First-principles data

1. AlPtSr2 (R3m, no. 160), ε_biax = -1.2% in the (0001) plane: TPSS density of states within about 0.2 eV of the Fermi energy 0.794 states/eV per atom, avg. Fermi velocity vF 4.168 10⁵ m/s